Calculated properties

r²SCAN gives Li3AsO4 in P-43n, #218 (+1.5% biaxial strain in the (001) plane) a theoretical direct band gap of 4.732 eV.
r²SCAN gives ordered Si0.2Ge0.8 in R-3m, #166 (at 1.5 GPa) (remark: doubtful) a m_e* of 0.28 m_e.
MVS predicts that Co6PtGe4 in P3m1, #156 has an average DOS within approximately ±0.4 eV of the Fermi level of 0.992 states/eV per atom, a spin polarization near the Fermi level of -63.60 % and a maximum local spin moment of 1.930 μB.
r²SCAN gives NiAuCu3In in P3m1, #156 a cell volume per atom of 13.8 Å³/atom.
r²SCAN gives Ti3Ir4 in I4/mmm, #139 an average DOS within approximately ±0.2 eV of the Fermi level of 0.928 states/eV per atom.
r²SCAN gives SnGe5Se6 in P2/m, #10 a density ρ of 5.746 g cm⁻³, an average distance from each atom to its closest neighbor of 2.802 Å, a unit-cell parameter a of 6.982 Å, a lattice constant b of 4.016 Å, a cell length c of 9.849 Å and a β angle of the conventional unit cell of 90.11 deg.
r²SCAN predicts that Cd2HgMg2S4Se in C2, #5 (C2 order with 56% unlike pairs) has an E − E(Imm2 ordering) of 2.049 meV/atom.
r²SCAN predicts that Co2NiAl5 in R-3m, #166 (at 4.5 GPa) has an average DOS within approximately ±0.2 eV of the Fermi level of 0.614 states/eV per atom, a spin polarization near the Fermi level of -54.50 % and a maximum local spin moment of 1.592 μB.
BEEF-vdW gives BaCo6As2 in P4/mmm, #123 (remark: doubtful) a cell volume per atom of 16.0 Å³/atom.
GFN1-xTB (tight binding) predicts that SnSi8C in R3m, #160 (at 3 GPa) has a theoretical band gap of 0.00 eV.
PBEsol+D3(BJ) gives CsInCdCl6 in P312 a cell volume per atom of 31.5 Å³/atom.
HSE06 gives VCo2Pb in Fm-3m (remark: doubtful: the cell isn't fully relaxed) an average DOS within approximately ±0.2 eV of the Fermi level of 0.616 states/eV per atom, a spin polarization near the Fermi level of -55.64 % and a maximum local spin moment of 1.539 μB.
HSE06@PBE predicts that montroydite (HgO) in Pnma (+0.75% uniaxial strain along [100]) has a theoretical band gap of 2.12 eV. As measured, unstrained HgO (montroydite, Pnma) has a band gap of 1.9 eV.
PBEsol predicts that Ni6FeIr in P-3m1, #164 has a formation energy of -0.01 eV per atom.
r2SCAN+rVV10 gives SrMnNiGe2 in F222, #22 (I-4m2 order) a cell volume per atom of 18.5 Å³/atom.
PET-OMAD-S (machine-learned potential) predicts that YHfPt2 in P4/mmm, #123 has a cell volume per atom of 19.4 Å³/atom.